Compound & Symmetry & System & Functional & K_0 [GPa] & experiment \\
\hline
AlB2-type yttrium diboride & P6/mmm & at a pressure of 4 GPa & PBEsol & 188 & - \\
Ni₃SnIn₂ & P6̄m2 & - & PBEsol & 124 & - \\
HfNi₂ & Fd3̄m & using the YNi₂ cell parameters & PBEsol & 121 & - \\
HgZnTe₂ & P3m1 & - & PBEsol & 45 & - \\
K4CdSb2 & R-3m & - & LDA & 15 & - \\
MgZn₃ & P6₃/mmc & - & PBEsol & 70 & - \\
cubic diamond (carbon) & - & - & PBE & 434 & bulk modulus = 442 GPa (diamond) \\
marcasite-type iron diphosphide & - & - & PET-OMAD-S (machine-learned potential) & 183 & - \\